Computed values

r²SCAN+rVV10 run on TiCl4 adsorbed on fluorinated rutile GeO2(110), with 5.6 terminal F and 5.6 bridging F per nm², coverage 0.93 per nm², intact finished: nearest nonbonded approach of adsorbate Ti to surface F = 3.10 Å, largest Δr(Ti–Cl) upon adsorption = 0.012 Å